DFT (r2SCAN) run on amorphous mixed oxide of indium, gallium and zinc in the atomic proportions 2:1:2, O atom (bonded to 1 In, 1 Ga and 2 Zn; 2.96 Å from the defect) at an O vacancy (charge 0; the missing O was bonded to 1 In and 3 Zn; nearest metals Zn at 1.5 Å, Zn at 1.6 Å, In at 2.0 Å, Zn at 3.1 Å and Ga at 3.6 Å) (remark: such values missed their lab check; a learned potential made the glass) finished: C_Q (e²qQ/h) of ¹⁷O = -2.25 MHz, EFG asymmetry parameter η = 0.04
detailed balance with unit sticking on rev-vdW-DF2 run on SiO adsorbed on NiSi(111) exposing both Ni and Si atoms (remark: this method missed its lab check on binding energies) finished: log10 of the rate constant for desorption in s⁻¹ at 200 °C = -15.4, log10 of the rate constant for desorption in s⁻¹ at 300 °C = -9.7, log10 of the rate constant for desorption in s⁻¹ at 400 °C = -5.8
DFT-PBEsol run on antipolar HfO₂ (orthorhombic, Pbca, No. 61) with cation-site occupancies of 12.5% La and 6.25% Ge and a compensating O-site vacancy fraction of 3.12%, zero pressure, one Hf₂₆La₄Ge₂O₆₂ SQS (remark: not checked against measurements) finished: calculated energy band gap (counting any defect levels) = 3.62 eV
r2SCAN-D4//ωB97X-D3(BJ) run on gas-phase dissociative ionization e⁻ + SnMe3(iPr) → SnMe3⁺ + iPr + 2 e⁻ (remark: not checked against measurements) finished: thermochemical onset at 0 K = 8.71 eV
DFT (r2SCAN) run on amorphous mixed oxide of indium, gallium and zinc in the atomic proportions 3:1:2, O atom (of a hydroxyl; neighbours In at 2.14 Å (which has 6 O), In at 2.19 Å (6 O); H at 0.979 Å; 0.98 Å from the defect) at interstitial H (charge -1; as a hydroxyl; nearest metals Zn at 2.2 Å, In at 2.4 Å, In at 2.6 Å, In at 2.7 Å and Ga at 3.0 Å) (remark: not checked against measurements; a learned potential made the glass; metals trap two of the electrons, and in HSE06 such forms are almost never as stable as charge +1; without the cell's charged background, about 0.2 eV higher per unit of positive charge; with the core hole its sign may differ) finished: O 1s XPS binding energy shift (initial-state approximation) referenced to the mean of all O sites in the defect-free film = 0.13 eV, initial-state oxygen 1s core-electron binding energy minus that of the same atom without the defect = 0.01 eV
r2SCAN+rVV10 run on Pd 3-atom cluster supported on TiN(111) with a complete NH layer occupying the next layer of N sites, no chemical reaction with the support (remark: this method missed its lab check; a lower flat form between the capping groups may have been missed; an idealized termination) finished: energy of the heaped or upright form less the flat-lying form = -0.23 eV
HISS run on fluorine substituting for oxygen in amorphous InGaZnO₄ with a low density of 5.24 g/cm³, averaged over sites (remark: a learned potential made the glass; not checked against measurements; some of its traps are shallow in r2SCAN, and may ionise in a larger cell) finished: (1+/1-) CTL below the CBM = -0.21 eV
vdW-DF2 run on BuSH adsorbed on bare Mo(110), coverage 0.89 per nm², reacted: split into C4H9S (on Mo) and H (on Mo), 1 S-H bond opened (remark: the same calculation in r2SCAN+rVV10 missed its lab check; other products may be lower) finished: ΔE_ads, reactive, from the gas phase (exothermic < 0) = -2.62 eV
HSE06 ΔSCF on r2SCAN geometries run on amorphous mixed oxide of indium, gallium and zinc in the atomic proportions 2:2:1, Zn atom (neighbours O at 1.98, 1.99 and 2.23 Å; H at 1.65 Å; nearest metal Ga at 3.10 Å; 1.65 Å from the defect) at interstitial H (charge -1; as H on metal; nearest metals Zn at 1.6 Å, In at 2.0 Å, In at 3.3 Å, Ga at 3.4 Å and In at 3.6 Å) (remark: not checked against measurements; a learned potential made the glass; usually not the lowest form at this charge; includes a lasting rearrangement of the glass; without the cell's charged background, about 0.2 eV higher per unit of positive charge) finished: Zn 2p XPS binding energy shift vs. the mean over Zn atoms in the defect-free film = 0.31 eV
DFT (LDA) run on gadolinium-doped Hf₀.₅Zr₀.₅O₂ in the polar Pca2_1 phase, Gd on 6.25% of cation sites with compensating V_O on 1.56% of O sites, -1% biaxially strained (001) film, disorder represented by a single Hf₁₅Zr₁₅Gd₂O₆₃ SQS, concerted polarization flip via Pbcm as the oxygens pass between cations from one side of their plane to the other (remark: the same calculation in r2SCAN+rVV10 missed its lab check; real films switch at far lower fields) finished: theoretical intrinsic coercivity from the steepest slope of the polarization-reversal path, forward = 18.5 MV/cm, intrinsic switching field from the maximum slope of the energy path, backward = 18.2 MV/cm
DFT (r2SCAN) run on InAs (F-43m) with S on 1.56% of the As sites (2.8×10²⁰ cm⁻³), periodic array of neutral dopants, at the undoped r2SCAN+rVV10 lattice, site symmetry -43m (remark: not checked against measurements) finished: mean nearest-neighbour distance of sulfur = 2.664 Å, deviation of the sulfur position from the ideal site = 0.00 Å, average first-shell distance around the replaced atom in the undoped lattice = 2.634 Å
ωB97X-D3(BJ) run on transition state of the gas-phase reaction Hf(MeCp)2(CH3)2 + Si(OH)2(OSiH3)2 → Hf(OSi(OH)(OSiH3)2)(MeCp)(CH3)2 + MeCpH, singlet path; second reactant: a molecular model of a geminal silanol; surface modeled: silica; MeCpH: 1-methylcyclopentadiene finished: d(Hf–C) of the breaking bond = 2.60 Å, Hf-C Mayer bond order (breaking bond) = 0.76, d(H–O) of the breaking bond = 1.24 Å, H-O Mayer bond order (breaking bond) = 0.35, Hf-O distance (forming bond) = 2.14 Å, Mayer bond order of the developing hafnium–oxygen bond = 0.50
RPBE on rescaled rev-vdW-DF2 geometries run on Co/Si-terminated CoSi(100) with one Co atom 0.9 Å below the surface replaced by Sb, Sb moves off-site on relaxation (remark: the same calculation in rev-vdW-DF2 missed its lab check on pure metals; reference state: metastable, as a structure with a displaced host atom lies over 1 eV lower) finished: ΔE_seg (this site minus the equivalent site at 4.3 Å depth) = -5.23 eV
ωB97X-D3(BJ) run on transition state of the gas-phase oxidative addition Mo(CH2CHCH2)Cp(CO) + NH3 → MoH(CH2CHCH2)(NH2)Cp(CO), on the singlet potential energy surface finished: d(N–H) of the breaking bond = 1.58 Å, N-H Mayer bond order (breaking bond) = 0.28, Mo-N distance (forming bond) = 2.15 Å, Mayer bond order of the developing molybdenum–nitrogen bond = 0.72, Mo-H distance (forming bond) = 1.71 Å, Mayer bond order of the developing molybdenum–hydrogen bond = 0.46
ωB97M-V without VV10//ωB97X-D3(BJ) run on gaseous Ge(OEt)2, name: diethoxogermanium finished: permanent dipole moment = 1.53 D
ωB97X-D3(BJ) run on gas-phase ligand exchange between RhF₆ and SiH₂Cl₂ to form RhClF₅ and SiH₂ClF finished: Rh–F bond distance (reacting bond, first reactant) = 1.81 Å, Rh-F Mayer BO (reacting bond, reactant 1) = 0.90, q_Hirshfeld(Rh) in the first reactant = 1.05 e, second reactant's reacting Si–Cl bond length = 2.04 Å, Si–Cl Mayer bond order in the second reactant (reacting bond) = 1.18, Hirshfeld partial charge on the Si atom of the second reactant = 0.35 e
DFT (LDA) run on (Y, Al) co-substituted perovskite SrTiO₃ (2 Y on Sr sites and 2 Al on Ti sites per 8 formula units), single quasirandom supercell with P1 symmetry at zero stress, pseudocubic axes a, b, c from shortest to longest (remark: the same calculation in r2SCAN+rVV10 missed its lab check; the cell is polar, so this may be a frozen ferroelectric's response; omits the quantum motion that keeps real SrTiO3 non-polar) finished: frequency of the soft mode polarized along a = 140 1/cm, b-axis soft-mode frequency = 80 1/cm, soft phonon frequency for polarization along c = 140 1/cm, soft-mode fraction of the ionic dielectric constant along a = 0.10, b-axis soft-mode contribution normalized to the b-axis ionic dielectric constant = 0.19, soft-mode fraction of the ionic dielectric tensor component ε_ion,cc = 0.09
transition-state theory on rev-vdW-DF2//r2SCAN+rVV10 run on W (110), bare, Mo(CO)6 adsorbed on a full inhibitor layer of CF3COOH (bound by CF3COOH → C2OF3* + O* + ½ H2; 3.4 per nm²), less one molecule per cell,, A = 1.48 nm² per cell (remark: not checked against measurements; the adsorbed precursor has a lower state, perhaps behind a barrier; with estimated vibrations) finished: Arrhenius desorption activation energy of the intact molecule at 250 °C = 1.06 eV, log10 k_des (k_des in s⁻¹) for desorption of the intact molecule at 150 °C = 6.9, log10 k_des (k_des in s⁻¹) for desorption of the intact molecule at 250 °C = 9.3, log10 k_des (k_des in s⁻¹) for desorption of the intact molecule at 350 °C = 10.9
PBE0-D3(BJ) run on gaseous TaF4(SMe) finished: shortest Ta-F bond length (center to ligand) = 1.850 Å, maximum centre–ligand Ta–F bond distance = 1.877 Å, R(Ta-S), central atom-ligand = 2.346 Å, IAO partial charge of the central Ta atom = 2.00 e, atoms-in-molecules (AIM) charge of the central Ta atom = 3.01 e
RPBE-D3//r2SCAN+rVV10 run on adsorbed RuO₄ on clean InP(110), adsorbed as the whole molecule, 0.68 per square nanometre (remark: the same calculation in r2SCAN+rVV10 missed its lab check; partly dissociated, with a bond stretched by over 18%; at best metastable, as a reacted form is lower in r2SCAN+rVV10) finished: binding energy to the surface (negative if bound) = -1.67 eV
HSE06 on r2SCAN geometries run on amorphous In-Ga oxide (In:Ga = 1:5), O atom (bonded to 3 In at 2.06 to 2.09 Å), defect-free, quenched sample 1 (remark: such values missed their lab check; a learned potential made the glass) finished: C_Q (e²qQ/h) of ¹⁷O = 5.96 MHz
rev-vdW-DF2 run on bare (0001)-oriented ruthenium surface, ordered monolayer of the carboxylic acid C13H10O2 (R-COOH → RCOO* + ½ H2, R = biphenyl-4-yl), Γ = 3.97 molecules nm⁻², 2/cell finished: average number of bonds to the surface = 2 per molecule, average O–Ru bond length (molecule–surface) = 2.09 Å
RPBE//rev-vdW-DF2 run on reaction 1/2 [RhCl(PF3)2]2(g) + 1/4 CH3OH(g) → Rh(s) + 2 PF3(g) + 1/4 CO(g) + HCl(g) (remark: this method missed its lab check, putting depositions too far uphill) finished: electronic reaction energy ΔEr = 1.27 eV, thermodynamic driving force as ΔG of reaction at 200 °C, each gas at 1 bar = -0.82 eV, thermodynamic driving force as ΔG of reaction at 300 °C, each gas at 1 bar = -1.20 eV, thermodynamic driving force as ΔG of reaction at 400 °C, each gas at 1 bar = -1.57 eV
PBEsol on rescaled r2SCAN geometries (VASP) run on Si (space group #227), interstitial Pd at the intrinsic stacking fault on (111), 0 charge state, referenced to its preferred site in the bulk (remark: not checked against measurements) finished: site energy at 0.1 Å from the fault center with 6 Si neighbors = -0.024 eV
RPBE run on diffusion of the Ir vacancy along the metastable form of the coincidence interface of IrAl(110) with O-terminated α-quartz SiO2(0001), lattices matched 10:6 by surface cells, in-plane rotation 0°, SiO₂ lattice strained to fit by 1.4% and -0.6% (remark: the same calculation in r2SCAN missed its lab check; an idealized interface; the clean interface may be only metastable) finished: migration barrier Em, [001] direction = 3.15 eV, migration barrier Em, [11̄0] direction = 2.38 eV, minimum migration barrier over directions, relative to the bulk value = -1.86 eV, migration barrier in the easiest direction minus the bulk's, plus the segregation energy = -2.85 eV
LAK on r2SCAN geometries run on a-In-Ga-O (cation ratio In:Ga = 1:1), O atom (neighbours Ga at 1.95 Å (which has 5 O), Ga at 1.96 Å (5 O), In at 2.11 Å (5 O); H at 2.26 Å; 2.26 Å from the defect) at interstitial H (charge 0; as H on metal; nearest metals In at 1.9 Å, Ga at 2.3 Å, In at 2.5 Å, Ga at 2.9 Å and In at 3.1 Å) (remark: a learned potential made the glass; the structure isn't a minimum in HSE06; this form is never the stable one in HSE06) finished: Fermi contact coupling A_iso of ¹⁷O = -60.0 MHz, smallest-magnitude principal value of the ¹⁷O hyperfine tensor = -26.0 MHz, intermediate-magnitude principal component of the oxygen-17 hyperfine interaction = -26.0 MHz, largest-magnitude ¹⁷O A-tensor principal component = -128 MHz
DD-r2SCAN run on bixbyite In2O3 (space group Ia-3), vacancy of O next to interstitial H, net spin 0 μB at charge +3 and 1 μB at charge +2 (remark: one charge is never the lowest (negative U); the pair isn't bound at some charges; the host also self-traps holes; such barriers missed their lab check, and real ones can be far lower) finished: classical hole trapping barrier from configuration-coordinate potential energy curves, defect charge +2 before capture = 1.20 eV
hybrid DFT (HSE06) run on 3C-SiC (space group F-43m), Ga on Si's site, charge -1 finished: isotropic on-site force constant of Ga = 19.2 eV/Å²
scalar-relativistic LDA run on isolated Mg⁰–Hf⁰ atom pair, lowest-energy state found, with respect to the isolated atoms (remark: not checked against measurements; lacks spin-orbit coupling, which matters here) finished: interaction energy at a separation of 1.5 Å = 14.65 eV, interaction energy at a separation of 1.6 Å = 10.31 eV, interaction energy at a separation of 1.8 Å = 5.477 eV, interaction energy at a separation of 2 Å = 2.721 eV, interaction energy at a separation of 2.2 Å = 0.889 eV, interaction energy at a separation of 2.4 Å = -0.088 eV
ωB97M-V//ωB97X-D3(BJ) run on the gas-phase dissociation YH(NHMe)2⁺ → Y(NHMe)2⁺ + H (remark: not checked against measurements) finished: dissociation energy D_0 = 0.68 eV
ωB97M-V/SMD//B3LYP-D4 with no outer waters run on [SbF₃(OH)₂]²⁻(aq), distorted SPY-5, singlet finished: intrinsic atomic orbital partial charge on antimony = 1.59 e, average net charge per F ligand from IAO population analysis = -0.78 e, mean IAO partial charge on the OH ligands = -0.63 e, most positive IAO partial charge among the hydrogen atoms = 0.375 e
r2SCAN+rVV10 run on pseudomorphic Ir film on Zn(0001), coverage of 1 monolayer finished: work function Φ = 5.57 eV, shortest distance between the first layer and substrate Zn atoms = 2.61 Å, net atomic charge from Bader analysis, per first-layer atom = -0.28 e, abs(ms) per atom in the topmost layer, Hirshfeld partitioning = 0.00 μB, top-layer d-band centroid relative to the Fermi energy = -2.31 eV